DFT results

Compound; Symmetry; System; experimental value; Functional; Remark; Result
Nb2W2S5Se3; P3m1; neutral S vacancy (site 5 of 5), 36-atom cell; -; PBE+D3(BJ); -; DOS near EF (about ±0.4 eV) 0.408 states/eV per atom
rhombohedral ScGaAlInO6; R3; -; -; SevenNet-l3i5 (machine-learned potential); -; "Hill shear modulus 77.54 GPa; modulus of elasticity (Hill average) 201.6 GPa; elastic stiffness constant C11 321.4 GPa; elastic stiffness constant C12 155.4 GPa; elastic stiffness constant C13 93.56 GPa; elastic stiffness constant C33 228.3 GPa"
hexagonal Mg2PCl; P-6m2; -; -; MACE-MPA-0 (machine-learned potential); without LO-TO splitting; ω_max(Γ) 306 cm⁻¹
BP (boron phosphide); -; S at the P position in a sheet, site fraction 1/16; -; MS2; -; maximum spin magnetic moment on a single atom 0.020 μ_B
Ag-Al compound Ag2Al3; -; (001)-oriented film, ca. 10 Å thick, in the ordered crystal's own setting; -; r2SCAN; -; work function Φ 4.23 eV
rhombohedral ScTlSe2 (scandium thallium selenide); R-3m; (11-20) face, t_film = 7.8 Å; -; PBEsol; -; "average nearest-neighbor distance 2.713 Å; separation of the film's two opposite outermost atomic planes 6.127 Å; minimum distance between any two atoms 2.546 Å"
P-gold(I) bromide; -; two-dimensional (2D) nanosheet, 4 monolayers; -; PBE0@PBE; -; IP 6.17 eV
fluorite-type CoSi2; Fm-3m; As substituting for Si, 1 in 16; -; PBEsol; doubtful: it includes the strain energy of another functional's geometry; energy of substitution 0.79 eV
hexagonal WSeTe; P63mc; Sb at the Se position, site fraction 1/8; -; LDA; doubtful: it includes the strain energy of another functional's geometry; energy of substitution 1.97 eV
monoclinic Sb4Se3S3; P2/m; two-dimensional (2D) nanosheet, 2 monolayers; -; r²SCAN+rVV10; -; cleavage energy Ecl 0.29 J/m²
SiWO4; Cmmm; (100) surface, 6.4 Å film; -; r2SCAN; -; conduction band minimum below the vacuum level 4.74 eV
orthorhombic SnHf2SiO8; Immm; neutral Sn-on-Hf antisite defect, 36-atom supercell; -; HSE06@PBE; -; "theoretical largest Eg near the Fermi energy 4.054 eV; theoretical ε(lowest unoccupied) − ε(highest occupied) 4.054 eV"
tetragonal Fe-Ni compound FeNi4; I4/m; neutral Fe-on-Ni antisite defect, 30-atom supercell; -; PBE; -; "DOS near EF (about ±0.4 eV) 1.112 states/eV per atom; spin polarization near the Fermi level -60.34 %; total spin moment per cell 33.59 μ_B; maximum spin magnetic moment on a single atom 2.799 μ_B"
InScS3; P63/mmc; -; -; PET-OMat-S (machine-learned potential); -; cell volume per atom 23.6 Å³ per atom
orthorhombic Mg-Hg compound Mg2Hg; Pnma; (100) face, t_film = 12.2 Å; -; PBEsol; -; DOS near EF (about ±0.2 eV) 0.333 states/eV per atom
Rb2AgInCl6 double perovskite; -; -; -; PBE; doubtful; "one-third of the trace of the high-frequency dielectric tensor 3.556; long-wavelength refractive index n∞ averaged over polarisation directions 1.886"
orthorhombic WMoSe4 (tungsten molybdenum selenide); Pmma; -; -; r²SCAN+rVV10; -; harmonic mean of the directional hole effective masses 0.903 m₀
gamma-brass Au5Cd8; -; -; -; r²SCAN+D3(BJ); doubtful; DOS near EF (about ±0.4 eV) 0.216 states/eV per atom
hexagonal Cu-Sn compound Cu3Sn; P63/mmc; neutral vacancy on the Cu sublattice, 24-atom supercell; -; r2SCAN; -; "average nearest-neighbor outward relaxation at the defect site -0.022 Å; maximum atomic displacement in the host lattice 0.100 Å"
ferroelectric orthorhombic hafnium oxide; -; (100) face, t_film = 10.4 Å; HfO2 (phase not stated): electron affinity = 2.5 eV; vdW-DF-cx; -; conduction band minimum below the vacuum level 2.95 eV
rhombohedral Zn2STe; R3m; (11-20) face, t_film = 8.1 Å; -; revPBE; -; IP 5.39 eV
TiGeSi; Fdd2; (010) surface, 4.3 Å film; -; RPBE; doubtful: it includes the strain energy of another functional's geometry; surface energy per unit area 1.36 J/m²
Hf2Zr3N5; C2/m; neutral Hf vacancy, 30-atom cell, from the pure elements; -; PBEsol; -; energy of formation 2.88 eV
zinc-blende beryllium sulfide; -; (110) face, t_film = 20.7 Å; -; PBEsol; doubtful: it includes the strain energy of another functional's geometry; surface energy per unit area 0.77 J/m²
TiMoSe4; Pmma; -; -; PBE+D3(BJ); -; "lattice parameter a 12.42 Å; lattice parameter b 3.329 Å; c-axis length 5.861 Å; theoretical density 6.298 g/cm3; average nearest-neighbor distance 2.529 Å; mean interlayer d-spacing 6.211 Å"
rock-salt PbTe; Fm-3m; -; -; PBEsol; -; frequency of the highest optical mode at Γ in the computed cell 81.34 cm⁻¹
rhombohedral perovskite lanthanum aluminate; -; -; band gap = 5.6 eV (perovskite); HSE06; -; "theoretical largest Eg near the Fermi energy 5.514 eV; theoretical ε(lowest unoccupied) − ε(highest occupied) 5.514 eV"
tetragonal MgCuAs (magnesium copper arsenide); P4/nmm; Se at the As position, site fraction 1/8; -; PBE+D3(BJ); doubtful: it includes the strain energy of another functional's geometry; energy of substitution 0.16 eV
β-Si3N4; P63/m; neutral H interstitial, 28-atom cell; undoped Si3N4 (amorphous): band gap = 5.0 eV (stoichiometric); r²SCAN+D3(BJ); -; "theoretical largest Eg near the Fermi energy 4.573 eV; theoretical ε(lowest unoccupied) − ε(highest occupied) 0.000 eV"
triclinic Al2AsSb; P1; neutral vacancy on the Sb sublattice (site 3 of 3), 24-atom supercell; -; RPBE+D3; doubtful; "total spin moment per cell 0.352 μ_B; maximum spin magnetic moment on a single atom 0.037 μ_B"
trigonal PtS2 (platinum disulfide); P-3m1; two-dimensional (2D) nanosheet, 4 monolayers; -; PBEsol; -; conduction band minimum below the vacuum level 4.75 eV
hexagonal GaTe; P63/mmc; sheet, 3 layers; GaTe (C2/m): ionisation energy = 4.95 eV; PBE+D3(BJ); -; IP 4.71 eV